DFT results

r²SCAN run on Zr4C3O in Cmmm finished: crystal density = 6.75 g/cm3, energy relative to competing phases = 6 meV per atom, cohesive energy per atom = 7.58 eV per atom, DOS at E_F = 0.22 per eV per atom
PBEsol run on Co2NiGe2 in Pmma finished: crystal density = 8.80 g/cm3, energy relative to competing phases = -21 meV per atom, DOS at E_F = 0.75 per eV per atom
r²SCAN run on CaGe7P10 in P1 finished: crystal density = 3.63 g/cm3, energy relative to competing phases = 72 meV per atom, cohesive energy per atom = 3.62 eV per atom
r²SCAN run on TaNi2 in Fd-3m, no spin finished: crystal density = 13.09 g/cm3, cohesive energy per atom = 5.97 eV per atom, DOS at E_F = 1.516 per eV per atom
r²SCAN run on WMn16Rh15Si16 in Cm finished: crystal density = 7.58 g/cm3, energy relative to competing phases = 31 meV per atom, cohesive energy per atom = 5.16 eV per atom, DOS at E_F = 0.30 per eV per atom
r2SCAN+rVV10 run on In31TcTe16Se32 in Cm finished: crystal density = 5.06 g/cm3, energy relative to competing phases = 42 meV per atom, cohesive energy per atom = 3.23 eV per atom
r²SCAN run on Zr3Pd12Cd in P4/mmm finished: crystal density = 10.80 g/cm3, energy relative to competing phases = -5 meV per atom, cohesive energy per atom = 4.95 eV per atom, DOS at E_F = 0.22 per eV per atom
r²SCAN run on MgInCrS4 in Imma finished: crystal density = 3.67 g/cm3, energy relative to competing phases = 24 meV per atom, cohesive energy per atom = 3.90 eV per atom
r2SCAN+rVV10 run on RbCu4Se3 in P4/mmm finished: crystal density = 6.09 g/cm3, energy relative to competing phases = 13 meV per atom, cohesive energy per atom = 3.63 eV per atom, DOS at E_F = 0.37 per eV per atom
r²SCAN run on Ce2FeO5 in Pnma finished: crystal density = 6.02 g/cm3, energy relative to competing phases = 57 meV per atom, cohesive energy per atom = 6.44 eV per atom
r2SCAN+rVV10 run on TiMoB2 in Amm2 finished: crystal density = 6.73 g/cm3, energy relative to competing phases = -16 meV per atom, cohesive energy per atom = 6.76 eV per atom, DOS at E_F = 0.17 per eV per atom
r²SCAN run on ordered Cd0.2Zn0.8S in I-4 finished: crystal density = 4.31 g/cm3, energy relative to competing phases = 7 meV per atom, cohesive energy per atom = 3.11 eV per atom